Computed values

α-cristobalite SiO2(101) with 4.9 F per nm², band of the Si-F stretch of F bonded to Si (mixed with the motion of the slab's own bonds; 8 modes per cell), 1.6 nm² cell | PBEsol | mean length of the stretching bonds: 1.580 Å
bare Si(001)-2×1, band of the Ge-Si stretch of SiH3 bonded to Ge (mixed with the motion of the slab's own bonds; one mode per cell) at the reacting site after the step SiH4(g) → SiH3* + H* (at neighbouring atoms of two dimers in one row (bare Si and bare Ge)), 2.4 nm² cell | r²SCAN+rVV10 (remark: the product may have lower forms) | mean length of the stretching bonds: 2.372 Å | Cartesian force constant between the bond's two atoms (along the bond): 8.5 eV/Å²